First-principles data

Zr2CrFe3 (#166) / DFT (PBEsol) (remark: not the ground state) / net magnetization 0.29 μB per atom